Calculated properties

Crystal, Symmetry, System, Functional, Remark, Result
monoclinic HfO2, P21/c, "magnesium replacing hafnium neighboring titanium replacing hafnium, charge 0, atom: Ti with 6 O at 1.92 to 2.30 Å, part of the defect", r²SCAN ΔSCF, "such values missed their lab check, which had only other elements", "Ti 2p core-level binding energy shift relative to substitutional Ti on the Hf site in charge state 0 -0.20 eV; Ti 2p BE shift due to initial-state effects, relative to the Ti-on-Hf defect at q = 0 -0.26 eV; final-state component of the Ti 2p CLS (vs. Ti_Hf with q = 0) 0.06 eV"
amorphous SiO2 with 4.1 F per nm², -, "C atom (bonded to 2 H, N and C; C-N 1.51 Å, C-C 1.52 Å) of intact adsorbed Hf(NEt2)4, coverage 0.69 per nm²", PBEsol ΔSCF on r²SCAN+rVV10 geometries, "its lab check passed, but had no case like this; one small patch, and a learned potential made the glass; the surface is metastable, as it has a lower form", "C 1s core-level binding energy (CLBE, from the surface's pre-adsorption vacuum level, aligned to one measured peak) 291.69 eV"